Relaxed structures from a DFT study of interstitial H at the Al core of the 90° Shockley partial in AlAs (F-43m)

They can include metastable forms and reference structures, such as a clean host or a free molecule. Learned potentials proposed many of the starting structures, and made any amorphous part.

The defect in the dipole's cell (Al288As288H, charge -1), relaxed in r2SCAN:
577
Lattice="19.6482 -19.728 0.0167 22.0094 19.728 -0.0284 0 0 16.0645" pbc="T T T"
Al 22.734 -16.024 0.011
As 15.68 -13.556 0.01
Al 18.009 -12.733 0.01
As 10.99 -10.265 0.022
As 17.98 -10.272 0.007
Al 20.304 -9.45 0.004
As 20.339 -6.991 0.004
As 27.227 -7.002 0.001
Al 22.656 -6.158 0.001
Al 29.535 -6.219 0.022
Al 8.61 -6.123 0.018
As 8.513 -3.668 0.018
As 22.792 -3.694 -0.002
As 29.602 -3.749 0.017
Al 18.256 -2.961 -0.002
Al 3.814 -2.861 0.009
Al 1.1 0.418 0.013
Al 7.925 0.399 0.036
H 16.668 1.129 0.049
As 35.473 2.834 0.009
As 21.219 2.873 -0.006
Al 23.536 3.713 -0.008
Al 37.799 3.711 -0.015
Al 16.693 3.751 -0.003
As 30.654 6.119 0.038
As 16.743 6.207 0.007
As 23.644 6.175 -0.002
Al 19.04 7.002 0
Al 25.969 6.991 0.004
Al 32.99 6.976 0.004
As 12.154 9.419 -0.011
As 19.066 9.458 0.006
As 26.002 9.456 0
Al 14.456 10.213 0.027
Al 21.365 10.284 -0.004
Al 28.327 10.283 0.012
As 21.322 12.746 -0.008
As 28.298 12.747 -0.006
Al 16.717 13.48 -0.003
Al 23.63 13.57 -0.012
As 23.51 16.029 -0.025
Al 18.881 16.829 -0.023
As 3.435 -0.415 0.071
Al 30.636 3.637 0.099
As 14.427 12.662 0.073
Al 31.917 -3.021 0.229
Al 13.937 0.609 0.258
As 32.474 -0.611 0.742
Al 11.632 0.616 1.369
Al 17.437 0.508 1.641
As 34.776 -0.617 1.75
As 12.25 -3.586 1.857
As 28.853 -0.473 1.944
Al 24.394 0.428 1.949
As 10.956 2.942 1.931
As 16.976 -16.842 2.013
Al 19.292 -16.013 2.017
As 19.175 -13.558 2.016
As 26.065 -13.526 1.991
Al 14.48 -12.758 2.02
Al 21.488 -12.736 2.014
As 14.476 -10.28 2.014
As 21.452 -10.279 2.012
As 28.336 -10.278 1.997
Al 30.652 -9.529 2.01
Al 9.829 -9.397 2.035
Al 16.815 -9.45 2.018
Al 23.758 -9.447 2.011
As 30.64 -7.092 2.015
As 16.858 -6.987 2.023
As 23.787 -6.99 2.008
As 9.839 -6.908 2.023
Al 19.201 -6.179 2.029
Al 26.095 -6.184 2.006
Al 12.19 -6.063 1.952
As 5.029 -3.667 2.026
As 19.342 -3.732 2.046
As 26.195 -3.72 2
Al 35.147 -3.05 2.017
Al 21.669 -2.857 2.002
Al 28.499 -2.933 2.017
Al 14.697 -2.838 1.979
As 15.235 -0.463 2.048
As 22.062 -0.41 2.015
Al 39.319 0.434 1.968
As 4.225 2.87 1.999
As 17.807 2.927 2.004
As 24.707 2.88 1.994
Al 34.197 3.59 2.021
Al 20.097 3.722 2.007
Al 27.065 3.684 2.003
Al 6.491 3.753 1.963
Al 13.23 3.791 1.969
As 34.15 6.085 2.003
As 13.295 6.23 2.009
As 20.19 6.18 2.003
As 27.146 6.154 2.009
Al 8.716 7.008 1.958
Al 15.604 6.988 2.013
Al 22.493 7.007 2.005
As 15.609 9.435 2.034
As 22.526 9.47 2.006
As 29.516 9.45 2.021
Al 17.905 10.251 2.015
Al 24.841 10.295 2.007
As 17.865 12.708 2.016
As 24.81 12.759 2
Al 20.154 13.547 2.001
Al 27.132 13.597 2.004
As 20.035 16.007 1.986
Al 22.323 16.85 1.982
As 21.986 19.305 1.984
Al 32.931 -6.312 2.123
Al 7.357 -2.79 2.06
Al 4.644 0.424 2.055
Al 29.488 6.966 2.05
As 7.021 -0.342 2.181
As 31.767 2.784 2.154
As 32.889 -3.873 2.265
Al 31.08 0.413 2.478
As 11.791 -0.386 3.683
Al 11.206 -2.756 3.928
As 38.113 -0.423 3.918
As 18.47 -0.329 3.909
Al 27.71 0.418 3.904
Al 35.736 0.419 3.886
As 20.442 -16.851 4.024
Al 22.746 -16.024 4.028
As 15.678 -13.565 4.023
As 22.63 -13.568 4.023
Al 18.008 -12.739 4.023
Al 24.93 -12.743 4.015
As 10.993 -10.272 4.035
As 17.982 -10.28 4.022
As 24.884 -10.291 4.016
Al 20.307 -9.461 4.024
Al 27.188 -9.496 4.009
Al 13.319 -9.395 4.014
As 27.183 -7.055 4.015
As 20.35 -7.006 4.029
As 13.34 -6.909 3.993
Al 29.498 -6.343 4.024
Al 22.66 -6.159 4.016
Al 15.703 -6.116 4.026
Al 8.685 -6.004 4.034
As 29.49 -3.921 4.008
As 36.281 -3.774 4.048
As 15.807 -3.657 4.03
As 22.787 -3.701 4.012
As 8.713 -3.49 4.039
Al 3.792 -2.872 4.024
Al 25.102 -2.879 4.007
Al 18.177 -2.78 3.998
As 3.441 -0.42 4.016
As 25.418 -0.424 3.989
Al 1.123 0.423 3.998
Al 14.105 0.375 4.03
Al 20.839 0.414 4.003
As 28.219 2.843 4.034
As 14.336 2.854 3.955
As 21.217 2.869 4.009
As 35.452 2.861 4.008
As 7.559 3.013 4
Al 16.639 3.678 4.002
Al 23.536 3.707 4.003
Al 37.795 3.703 3.986
Al 9.86 3.787 3.956
As 16.722 6.145 4.018
As 9.856 6.234 3.964
As 23.651 6.175 4.009
Al 12.157 7.011 4.01
Al 19.025 6.967 4.012
Al 25.977 7.002 4.013
Al 32.992 6.966 4.019
As 19.053 9.428 4.017
As 12.148 9.451 4.019
As 26.024 9.476 4.012
Al 14.462 10.205 4.049
Al 21.353 10.268 4.014
Al 28.354 10.323 4.021
As 21.313 12.73 4.009
As 28.36 12.81 4.007
Al 16.719 13.496 4.032
Al 23.619 13.559 4.005
As 23.495 16.017 3.993
Al 18.878 16.85 3.985
As 30.651 6.113 4.082
As 14.445 12.643 4.091
Al 30.623 3.631 4.15
Al 31.701 -3.046 4.268
Al 8.048 0.615 4.275
As 31.192 -0.626 4.803
Al 10.368 0.6 5.388
As 28.881 -0.619 5.783
As 34.808 -0.481 5.927
Al 39.3 0.422 5.936
As 10.983 2.936 5.936
As 16.957 -16.852 6.024
Al 19.28 -16.024 6.03
As 19.166 -13.565 6.033
As 26.063 -13.525 6.039
Al 14.516 -12.716 6.031
Al 21.482 -12.745 6.034
As 21.445 -10.287 6.035
As 28.337 -10.277 6.019
As 14.494 -10.248 6.019
Al 23.751 -9.457 6.023
Al 30.648 -9.509 6.045
Al 9.83 -9.398 6.042
Al 16.831 -9.433 6.027
As 16.872 -6.974 6.021
As 23.773 -7.003 6.027
As 9.842 -6.907 6.038
Al 26.082 -6.215 6.026
Al 12.193 -6.056 6.021
Al 19.201 -6.134 6.017
As 26.156 -3.762 6.024
As 5.006 -3.7 6.024
As 19.325 -3.674 5.998
As 12.252 -3.571 6.022
Al 28.463 -3.039 6.005
Al 21.665 -2.852 6.015
Al 35.123 -2.947 6.037
Al 7.322 -2.808 6.029
As 22.008 -0.405 6.004
Al 17.405 0.399 6.011
Al 24.331 0.441 5.996
As 4.216 2.874 6.026
As 17.751 2.859 6.019
As 24.681 2.888 6.019
Al 13.279 3.712 5.974
Al 20.062 3.689 6.009
Al 27.03 3.705 6.018
Al 6.49 3.753 6.034
As 13.293 6.17 6.001
As 20.173 6.156 6.02
As 27.133 6.17 6.028
As 34.199 6.165 6.026
Al 8.717 7.005 5.983
Al 15.597 6.963 6.029
Al 22.483 6.987 6.016
As 22.518 9.452 6.02
As 29.511 9.466 6.036
Al 17.906 10.232 6.027
Al 24.834 10.277 6.019
As 17.874 12.686 6.028
As 24.799 12.74 6.011
Al 20.156 13.551 6.015
Al 27.119 13.573 6.01
As 20.035 16.016 5.996
Al 22.325 16.857 5.998
As 22.001 19.316 5.973
As 30.639 -7.068 6.053
Al 32.94 -6.303 6.111
Al 14.672 -2.79 6.056
As 6.747 -0.41 6.105
Al 4.476 0.412 6.063
Al 34.275 3.701 6.051
Al 29.474 6.988 6.065
As 15.608 9.414 6.052
As 32.907 -3.861 6.197
As 15.004 -0.349 6.182
As 31.945 2.836 6.174
Al 32.595 0.456 6.487
As 10.221 -0.405 7.687
Al 10.842 -2.785 7.937
Al 27.927 0.421 7.914
Al 35.962 0.4 7.887
As 20.431 -16.855 8.041
Al 22.733 -16.026 8.045
As 15.682 -13.554 8.042
As 22.634 -13.565 8.04
Al 18.01 -12.728 8.042
Al 24.924 -12.702 8.032
As 17.98 -10.266 8.04
As 24.898 -10.252 8.032
Al 27.208 -9.458 8.026
Al 13.328 -9.42 8.032
Al 20.301 -9.434 8.036
As 20.333 -6.969 8.036
As 27.229 -7.003 8.034
As 13.37 -6.95 8.008
Al 8.612 -6.121 8.05
Al 15.722 -6.137 8.031
Al 22.655 -6.149 8.033
As 29.604 -3.751 8.049
As 36.275 -3.799 8.024
As 15.856 -3.685 8.027
As 22.783 -3.686 8.03
Al 3.813 -2.863 8.041
Al 18.219 -2.852 8.03
Al 25.105 -2.86 8.022
As 18.568 -0.411 8.021
As 25.541 -0.412 7.95
As 38.263 -0.435 7.974
Al 1.099 0.416 8.045
Al 20.888 0.417 8.012
As 35.475 2.835 8.041
As 7.632 2.877 8.012
As 21.196 2.875 8.026
As 28.244 2.861 8.004
As 14.409 3.009 8.016
Al 16.698 3.742 8.032
Al 23.519 3.712 8.025
Al 37.8 3.713 8.017
Al 9.893 3.761 7.954
As 9.856 6.207 7.984
As 16.755 6.191 8.039
As 23.636 6.173 8.031
Al 12.166 6.97 8.011
Al 19.05 6.996 8.033
Al 25.963 6.989 8.037
Al 32.99 6.978 8.036
As 12.155 9.414 8.022
As 19.066 9.451 8.038
As 26 9.454 8.032
Al 21.365 10.28 8.028
Al 28.326 10.283 8.044
As 21.321 12.742 8.024
As 28.299 12.747 8.026
Al 16.717 13.479 8.029
Al 23.629 13.568 8.02
As 23.51 16.027 8.008
Al 18.881 16.828 8.009
As 10.991 -10.262 8.055
Al 29.537 -6.22 8.054
As 8.518 -3.666 8.05
As 3.433 -0.417 8.103
Al 7.932 0.401 8.072
Al 30.633 3.637 8.131
As 30.653 6.119 8.07
Al 14.456 10.21 8.06
As 14.427 12.66 8.106
Al 31.918 -3.02 8.262
Al 13.991 0.605 8.282
As 32.477 -0.611 8.774
Al 11.664 0.6 9.393
As 34.778 -0.617 9.782
As 12.263 -3.574 9.891
As 16.976 -16.842 10.045
Al 19.291 -16.013 10.049
As 19.175 -13.557 10.047
As 26.066 -13.527 10.023
Al 21.488 -12.736 10.043
As 14.478 -10.274 10.046
As 21.453 -10.278 10.036
As 28.336 -10.279 10.029
Al 30.652 -9.53 10.041
Al 16.817 -9.439 10.049
Al 23.759 -9.446 10.041
As 30.641 -7.093 10.047
As 23.788 -6.989 10.037
Al 26.096 -6.184 10.036
Al 12.196 -6.055 9.986
Al 19.192 -6.135 10.05
As 26.194 -3.721 10.028
Al 35.148 -3.05 10.049
Al 28.499 -2.934 10.047
Al 14.713 -2.811 10.024
Al 21.658 -2.847 10.037
As 28.854 -0.475 9.967
As 21.999 -0.398 10.032
Al 24.351 0.429 9.97
Al 39.318 0.434 10
As 4.227 2.868 10.031
As 10.977 2.928 9.956
As 17.775 2.859 10.038
As 24.696 2.879 10.023
Al 20.071 3.699 10.046
Al 27.058 3.682 10.033
Al 6.493 3.753 9.995
Al 13.249 3.782 10.012
As 34.151 6.087 10.034
As 13.3 6.223 10.039
As 20.18 6.163 10.042
As 27.142 6.152 10.04
Al 8.717 7.006 9.99
Al 15.609 6.979 10.049
Al 22.485 6.998 10.041
As 22.521 9.462 10.039
Al 17.906 10.248 10.047
Al 24.837 10.29 10.04
As 17.865 12.705 10.048
As 24.809 12.756 10.032
Al 20.154 13.546 10.033
Al 27.131 13.596 10.036
As 20.035 16.006 10.018
Al 22.323 16.849 10.015
As 21.984 19.304 10.016
Al 14.481 -12.754 10.051
Al 9.83 -9.394 10.067
As 16.858 -6.972 10.053
As 9.843 -6.903 10.055
As 5.029 -3.669 10.058
As 19.318 -3.671 10.065
Al 7.358 -2.791 10.092
As 15.284 -0.422 10.097
Al 4.644 0.422 10.087
Al 17.579 0.385 10.12
Al 34.198 3.592 10.052
Al 29.486 6.966 10.082
As 15.611 9.427 10.064
As 29.516 9.451 10.053
Al 32.931 -6.311 10.154
As 7.021 -0.343 10.213
As 31.767 2.785 10.185
As 32.889 -3.873 10.297
Al 31.08 0.414 10.505
As 11.803 -0.388 11.71
Al 27.71 0.417 11.923
Al 35.736 0.418 11.918
Al 24.93 -12.743 12.046
As 17.982 -10.279 12.05
As 24.884 -10.29 12.047
Al 20.306 -9.46 12.044
Al 27.188 -9.496 12.04
Al 13.32 -9.394 12.046
As 27.183 -7.055 12.046
As 20.35 -7.005 12.035
As 13.342 -6.908 12.026
Al 22.659 -6.159 12.043
As 29.49 -3.92 12.039
As 22.786 -3.701 12.037
Al 25.101 -2.878 12.033
Al 11.209 -2.757 11.962
As 3.438 -0.421 12.047
As 25.417 -0.424 11.994
As 38.113 -0.423 11.95
Al 1.121 0.423 12.029
As 14.338 2.855 12.008
As 21.216 2.867 12.046
As 35.451 2.861 12.04
As 7.564 3.012 12.029
Al 16.642 3.673 12.044
Al 23.534 3.706 12.035
Al 37.795 3.703 12.018
Al 9.869 3.778 11.982
As 9.858 6.227 11.992
As 23.651 6.175 12.044
Al 12.158 7.01 12.039
Al 25.976 7.002 12.046
Al 32.992 6.967 12.05
As 12.148 9.45 12.048
As 26.024 9.476 12.044
Al 21.353 10.267 12.047
As 21.313 12.729 12.041
As 28.36 12.81 12.039
Al 23.619 13.559 12.037
As 23.495 16.017 12.024
Al 18.878 16.85 12.017
As 20.442 -16.851 12.055
Al 22.746 -16.023 12.058
As 15.678 -13.565 12.054
As 22.63 -13.567 12.052
Al 18.007 -12.739 12.053
As 10.994 -10.272 12.067
Al 29.498 -6.342 12.055
Al 15.704 -6.109 12.06
Al 8.685 -6.003 12.067
As 36.281 -3.774 12.08
As 15.811 -3.648 12.074
As 8.714 -3.489 12.071
Al 3.792 -2.872 12.056
Al 18.185 -2.769 12.071
Al 14.112 0.376 12.083
Al 20.842 0.41 12.074
As 28.219 2.842 12.061
As 16.723 6.141 12.054
As 30.651 6.113 12.113
Al 19.025 6.967 12.05
As 19.053 9.428 12.051
Al 14.462 10.205 12.077
Al 28.354 10.323 12.053
As 14.445 12.643 12.121
Al 16.719 13.496 12.064
Al 30.622 3.631 12.18
Al 31.7 -3.046 12.299
As 18.485 -0.328 12.259
Al 8.05 0.612 12.305
As 31.189 -0.626 12.83
Al 10.372 0.599 13.417
As 28.878 -0.618 13.81
As 28.337 -10.278 14.05
As 16.871 -6.985 14.049
Al 19.21 -6.177 14.04
As 19.351 -3.735 14.019
Al 28.463 -3.039 14.036
As 34.806 -0.481 13.959
As 22.076 -0.417 14.024
Al 24.376 0.44 14.018
Al 39.299 0.422 13.968
As 10.979 2.935 13.97
As 24.691 2.891 14.047
Al 13.27 3.723 14.019
Al 20.083 3.709 14.048
Al 27.036 3.707 14.048
As 13.291 6.179 14.031
Al 8.718 7.003 14.012
As 24.8 12.743 14.044
Al 20.156 13.552 14.047
Al 27.12 13.575 14.041
As 20.035 16.017 14.028
Al 22.325 16.858 14.03
As 22.001 19.317 14.005
As 16.957 -16.852 14.056
Al 19.28 -16.024 14.062
As 19.166 -13.566 14.064
As 26.063 -13.525 14.069
Al 14.514 -12.72 14.063
Al 21.482 -12.745 14.062
As 14.492 -10.253 14.05
As 21.444 -10.287 14.059
Al 23.75 -9.457 14.053
Al 30.648 -9.508 14.075
Al 9.829 -9.401 14.074
Al 16.829 -9.441 14.057
As 30.638 -7.067 14.084
As 23.772 -7.003 14.056
As 9.838 -6.912 14.071
Al 32.94 -6.303 14.141
Al 26.081 -6.214 14.056
Al 12.187 -6.065 14.054
As 26.155 -3.761 14.052
As 5.006 -3.699 14.055
As 12.242 -3.585 14.057
Al 21.675 -2.861 14.051
Al 35.122 -2.947 14.069
Al 7.322 -2.806 14.061
Al 14.657 -2.807 14.102
As 6.743 -0.409 14.132
Al 4.473 0.414 14.093
As 4.216 2.876 14.056
As 17.784 2.911 14.054
Al 34.274 3.7 14.083
Al 6.491 3.753 14.062
As 20.183 6.171 14.059
As 27.137 6.171 14.059
As 34.197 6.163 14.057
Al 15.595 6.971 14.062
Al 22.49 6.996 14.052
Al 29.476 6.988 14.096
As 15.606 9.421 14.081
As 22.522 9.458 14.053
As 29.511 9.466 14.067
Al 17.905 10.236 14.059
Al 24.837 10.281 14.051
As 17.874 12.689 14.059
As 32.905 -3.86 14.228
As 14.938 -0.379 14.245
As 31.944 2.835 14.204
Al 32.592 0.455 14.518
Al 17.268 0.533 14.551
As 10.211 -0.409 15.715
Al 27.943 0.421 15.948
Al 35.96 0.399 15.919
As 13.368 -6.958 16.041
Al 10.835 -2.787 15.969
As 25.566 -0.414 15.983
As 38.262 -0.434 16.007
Al 21.008 0.406 16.044
As 7.626 2.876 16.043
As 28.248 2.862 16.036
Al 9.883 3.763 15.985
As 9.854 6.209 16.015
Al 12.164 6.975 16.043
As 20.432 -16.854 16.073
As 22.633 -13.562 16.071
Al 24.924 -12.701 16.063
As 24.896 -10.251 16.064
Al 27.208 -9.458 16.057
Al 13.326 -9.426 16.064
Al 15.724 -6.155 16.063
As 36.274 -3.798 16.056
As 15.864 -3.708 16.058
Al 25.112 -2.861 16.055
As 18.814 -0.604 16.05
As 14.39 3.016 16.052
